Calculated properties

cubic SrTiO<sub>3</sub> (Pm-3m) with Mo at 12.5% of the Ti positions and a dopant density of 2.1 × 10²¹ /cm³, periodic charge-neutral doping, pristine r2SCAN lattice constants, SOC not included | LAK on r2SCAN geometries (remark: not checked against measurements; its carriers are neither clearly free nor bound) | computed average majority-spin in-gap impurity band energy relative to the VBM: 2.23 eV | computed lower edge of the spin-up (majority) impurity band in the bandgap relative to E<sub>V</sub>: 1.75 eV | computed top of the majority-spin in-gap impurity band relative to the VBM: 2.47 eV | electron filling of the in-gap majority-spin dopant band: 67 % | fraction of the majority-spin in-gap impurity band localized on Mo: 61 % | contribution of the atoms neighboring Mo to the majority-spin in-gap impurity band: 16 %
reaction Cu(dmap)2* → Cu(CH3N(CH3)CH2C(CH3)O)(dmap)* + H* on Al/Cu-terminated θ-CuAl2(101), dmap: 1-dimethylamino-2-propoxide | harmonic transition-state theory on r2SCAN+rVV10//rev-vdW-DF2 (remark: the same calculation in rev-vdW-DF2 missed its lab check on barriers; a bond is so stretched that an adsorbate may be little more than its pieces; the barrier may be far too high, as the path may not begin at the reactant's lowest pose; it probably has a faster way to split) | log10 of the forward rate coefficient in s⁻¹ at 200 °C: -2.7 | log10 of the forward rate coefficient in s⁻¹ at 300 °C: 0.1 | log10 of the forward rate coefficient in s⁻¹ at 400 °C: 2.2 | base-10 logarithm of the per-site reverse rate constant in s⁻¹ at 300 °C and unit coverages: 5.9
H<sub>2</sub>F<sub>3</sub>⁻-induced splitting of the Si–N bond of the water-solvated silicon nitride cluster Si(NH<sub>2</sub>)(OH)<sub>2</sub>-N(SiH<sub>3</sub>)<sub>2</sub>, associative attack at 1 molar etchant, with 3 more water molecules included explicitly | LC-ωPBE-D3(BJ)/SMD//B3LYP-D4 (remark: this method missed its lab check; the change with temperature is unreliable; probably overstates the barrier, as another protonated group would leave first; ωB97M-V's Si-N barriers are far below those from measured etch rates) | log10 of the reaction rate per bond in 1/s from the Eyring equation at 80 °C with 1 M etchant: 7.9
sapphire (Al<sub>2</sub>O<sub>3</sub>), C<sub>O</sub>–Ga<sub>Al</sub> pair, charge 0, spin 1, about C1 symmetry, nucleus: O with 4 Al at 1.86 to 1.99 Å, 2.73 Å from the atom with the most spin, mean of 2 alike | r2SCAN on HSE06 geometries (remark: in a test radical the isotropic part was over 25% off the all-electron value) | ¹⁷O isotropic hyperfine coupling constant: -13.1 MHz | uniaxial hyperfine constant b of the oxygen-17 nucleus (A∥ = a + 2b): -3.60 MHz
pristine (111) facet of Rh, ordered monolayer of the phosphonic acid C6H2F5O3P (R-PO(OH)2 → RPO3H* + ½ H2, R = pentafluorophenyl), surface density 4.02 molecules per nm², 2 in each cell | rev-vdW-DF2 (remark: this kind of calculation missed its lab check; such tilts were far too large) | mean chain tilt from the substrate normal: 10.5 °
aqueous cleavage of the Si-O bond of Si(OH)2-O in the ring Si(OH)2O(SiH2O)2 (a cluster model of strained SiO2) by HO2⁻ (keeping its O-O bond), associative attack at 1 molar etchant, with 3 more water molecules included explicitly | ωB97M-V/SMD//B3LYP-D4 (remark: this method missed its lab check) | G(reactant complex) − G(separated reactants) at 25 °C: -21.8 kJ/mol | free energy of the Si–O bond-forming transition state TS1 relative to the isolated reactants at 25 °C: 23.9 kJ/mol | free energy ΔG of the reaction intermediate referenced to infinitely separated reactants (adduct, 25 °C): -3.8 kJ/mol | ΔG of TS2 vs. separated reactants (Si–O cleavage, 25 °C): 29.7 kJ/mol | G(product complex) − G(separated reactants) at 25 °C: -11.9 kJ/mol
hexagonal La<sub>2</sub>O<sub>3</sub> (space group P-3m1), N<sub>O</sub>–V<sub>O</sub> pair, charge 0, at a 4-fold site of O and a 6-fold site of O, Cs symmetry, local vibrational mode: the only one | RPBE at r2SCAN's lattice (remark: its lab check passed, but had no case like this; may lie within the host's longitudinal optical band) | harmonic frequency ω: 554 cm-1
Cu (space group Fm-3m), freestanding 1.07-nm-thick (100)-oriented thin film, 6 atomic planes, ordered array of 7.8 Cl adatoms per nm² on the upper surface, at 300 K, current flow in the [001] direction | PBEsol on rescaled r2SCAN geometries (remark: not checked against measurements) | ballistic conductance per unit width for a Fermi level shift of -0.2 eV: 10.6 G₀/nm | ballistic conductance per unit width for a Fermi level shift of -0.1 eV: 10.0 G₀/nm | ballistic conductance per unit width for a Fermi level shift of +0.1 eV: 9.87 G₀/nm | ballistic conductance per unit width for a Fermi level shift of +0.2 eV: 11.8 G₀/nm
zinc-blende phase of AlN in which calcium substitutes for 2.08% of the cations and oxygen for 2.08% of the anions, σ = 0, single SQS configuration, Al<sub>47</sub>CaN<sub>47</sub>O | DFT (r2SCAN) (remark: not checked against measurements) | unit-cell edge length a: 4.386 Å
gas-phase dissociative electron attachment e⁻ + BBr3(NHMe2) → BBr2(NHMe2)⁻ + Br | CCSD(T)//ωB97X-D3(BJ) (remark: not checked against measurements) | thermochemical onset at 0 K: 3.64 eV
β-Si3N4(0001) with 6.0 NH2 and 6.0 NH per nm², band of the torsion of NH2 bonded to Si (mixed with the wag of NH2 bonded to Si; bend of NH bonded to two Si; one mode per cell) at the reacting site after the step N-HfCl(NH2)2* + NH3 → N-Hf(NH2)3* + HCl (earlier: HfCl4 binds at N-H and loses Cl as HCl, then NH3 replaces the grafted group's Cl with NH2, releasing HCl (twice)), 1.5 nm² cell | rev-vdW-DF2 (remark: such values missed their lab check in r2SCAN+rVV10; the product may have lower forms; less sure, as it couples to atoms that were held) | harmonic frequency ω: 725 cm-1
intermediate of the gas-phase ligand exchange NbH3Cp2 + AlH3 → NbH4Cp + AlH2Cp, S = 0, new bonds formed and old bonds not yet broken | PW6B95-D3(BJ)//ωB97X-D3(BJ) (remark: not checked against measurements) | enthalpy at 298 K with respect to the infinitely separated reactants: -6.7 kJ/mol
aqueous Si-O bond cleavage of SiF<sub>3</sub>-OAl(OH)<sub>3</sub>⁻ (Al silicate cluster model) by H<sub>3</sub>PO<sub>4</sub>, associative attack at 1 molar etchant, with 3 more water molecules included explicitly | ωB97M-V/C-PCM//B3LYP-D4 (remark: this method missed its lab check; in ωB97M-V/SMD it lies below a neighboring minimum, so is no barrier from that side; includes the metal's uptake of water; the metal may hold too few waters; forms with a further bridge, which can be much lower, were left out) | TS2 free energy referenced to the free reactants (H-transfer step, T = 25 °C): 3.0 kJ/mol
reactant complex of the gas-phase protolysis WHCp2(OH) + H2O → WCp2(OH)2 + H2, spin singlet | PW6B95-D3(BJ)//ωB97X-D3(BJ) (remark: not checked against measurements) | enthalpy at 298 K with respect to the infinitely separated reactants: -41.1 kJ/mol
one adsorbed Ir atom on an Ag(100) substrate | r2SCAN+rVV10 (remark: this method missed its lab check on metal adatoms; functionals disagree on its spin) | adatom adsorption energy, E<sub>ads</sub> = E(slab+atom) − E(slab) − E(atom): -3.915 eV
wurtzite GaN, Sc<sub>Ga</sub>–N<sub>i</sub> pair, total magnetization (μB): 1 for q = 0, 0 for q = -1 | DFT (r2SCAN) (remark: such values missed their lab check) | relaxation energy in charge state 0, from the equilibrium geometry of charge state -1: 0.90 eV | Huang–Rhys S of the final charge state 0 after a vertical transition at the geometry of charge state -1: 32 | accepting-mode phonon energy ħΩ for charge state 0, along the 0/-1 configuration coordinate: 25 meV | relaxation energy in charge state -1, from the equilibrium geometry of charge state 0: 0.84 eV | Huang–Rhys S of the final charge state -1 after a vertical transition at the geometry of charge state 0: 18 | accepting-mode phonon energy ħΩ for charge state -1, along the 0/-1 configuration coordinate: 43 meV
reaction AlH(CH3)2* → Al(CH3)2* + H* on Al-terminated RuAl(100) precovered with 2.5 Me-amd per nm², 1.61 nm² cell, Me-amd: N,N'-dimethylacetamidinate | r2SCAN+rVV10//rev-vdW-DF2 (remark: this method puts whole depositions too far uphill) | reaction energy E<sub>rxn</sub>, non-interacting separate adsorbates: 0.66 eV
overlayer of Al<sub>2</sub>O<sub>3</sub> on (001)-oriented In<sub>0.5</sub>Ga<sub>0.5</sub>As terminated by arsenic atoms, Ga atom (bonded to 3 As at 2.45 to 2.57 Å and 1 S at 2.52 Å; bonded to the added S; 2.6 Å into the In0.5Ga0.5As from the interface) at an As dangling bond (backed by one As, one Ga and one In) with S in place of the As (charge 0; 1.3 Å into the In0.5Ga0.5As from the interface) in a stack | PBEsol ΔSCF on HSE06 geometries (remark: atoms' shifts narrowly missed their lab check; one small model of the interface; the alloy is an ordered stand-in) | XPS binding-energy shift of Ga 2p from the same atom's defect-free value: 0.09 eV | initial-state contribution to the Ga 2p core-level shift relative to the same atom without the defect: 0.03 eV | final-state contribution to the Ga 2p core-level shift relative to the same atom without the defect: 0.06 eV
bare cubic TaN(100), distorted, reaction MoO2Cl2 → MoO2Cl* + Cl* (dissociative adsorption), slab model with a 1.54 nm² lateral cell | r2SCAN+rVV10 (remark: its electronic state is in doubt; other bonds change too; the ideal slab's distortion is peculiar to this cell) | change in zero-point energy on adsorption, before reaction: 0.05 eV | zero-point vibrational energy (ZPVE) correction to the reaction energy of the product relative to the separated reactants: 0.06 eV
zinc-blende BN, Si<sub>B</sub>–V<sub>B</sub> pair, charge 0, spin 1, about Cs symmetry, nucleus: N with 3 B at 1.50 to 1.52 Å, 2.8 Å from the atom with the most spin, mean of 2 alike | hybrid DFT (HSE06) | isotropic hyperfine parameter A<sub>iso</sub> of ¹⁴N: 23.5 MHz | axial part b of the ¹⁴N hyperfine interaction (A∥ = a<sub>iso</sub> + 2b): 12.3 MHz | ¹⁴N NQCC: 0.94 MHz | EFG asymmetry parameter η: 0.34 | net spin within the atom's Voronoi cell: 0.459 electrons | s-projected spin magnetization within the atom's PAW sphere: 0.022 electrons
β-Ga<sub>2</sub>O<sub>3</sub> (space group C2/m), Li<sub>Ga</sub>–Ti<sub>Ga</sub> pair, charge +2, spin 3/2, on the Ga site with 4 O at a mean 1.84 Å and the Ga site with 6 O at a mean 2.00 Å, about Cs symmetry, nucleus: Ti with 6 O at 1.88 to 2.13 Å, part of the defect, 3.65 Å from the atom with the most spin | hybrid DFT (HSE06) (remark: the ground state is unsure) | net spin within the atom's Voronoi cell: -0.001 electrons | integrated d spin density inside the atomic PAW sphere: -0.001 electrons
HfSiO<sub>4</sub> (space group I4<sub>1</sub>/amd), Ti<sub>Hf</sub>, charge +1, spin 1/2, about C1 symmetry, nucleus: Ti with 7 O at 1.93 to 2.23 Å, part of the defect, 2.82 Å from the atom with the most spin | PBEsol on HSE06 geometries (remark: transition-metal guests' couplings missed their lab check) | isotropic hyperfine parameter a for ⁴⁷Ti: 0.38 MHz | axial component of the ⁴⁷Ti hyperfine tensor, (A∥ − a<sub>iso</sub>)/2: -0.09 MHz
bare TiN(100), C atom (in CH3Cl2Si; bonded to 3 H and Si) of reacted SiMeCl3 (split into CH3Cl2Si (on Ti) and Cl (on Ti)), coverage 0.86 per nm² | r2SCAN ΔSCF on r2SCAN+rVV10 geometries (remark: its lab check passed, but had no case like this; other products may be lower; the hole is probably overscreened in this small cell; a charge-transfer final state, so the main line may lie higher) | BE(C 1s) relative to the Fermi edge with single-line experimental calibration: 284.61 eV
oxidation of the Ge–Si bond in the SiGe cluster model Ge(SiH<sub>3</sub>)<sub>2</sub>(OH)-SiH<sub>3</sub> by H<sub>2</sub>O<sub>2</sub> in aqueous solution, 1 M etchant, +3 explicit H2O, multi-step oxidation | r2SCAN-D4/SMD//B3LYP-D4 (remark: this method missed its lab check) | Gibbs energy at 25 °C of intermediate 1 (bond not yet cleaved) with respect to the infinitely separated reactants: 65.5 kJ/mol | relative free energy of the second intermediate (reference: separated reactants), bond not yet broken, 25 °C: 49.9 kJ/mol | Gibbs energy of the third intermediate relative to the separated reactants, with the bond broken and nothing in its place, 25 °C: 49.1 kJ/mol | Gibbs energy of the fourth transition state relative to the separated reactants (Ge-O forms and O-O breaks, 25 °C): 54.2 kJ/mol | G(product complex) − G(separated reactants) at 25 °C: -419.7 kJ/mol